Calculations on the in-plane V_Se–V_Se complex in freestanding single-layer GaSe with r2SCAN+rVV10 (remark: such values missed their lab check) yield a transition level above valence band (+2/+1) of -0.20 eV, a transition level below conduction band (+2/+1) of 2.79 eV, a transition level relative to the vacuum level (+2/+1) of -6.28 eV, a transition level above valence band (+1/0) of 0.20 eV, a transition level below conduction band (+1/0) of 2.39 eV and a transition level relative to the vacuum level (+1/0) of -5.88 eV.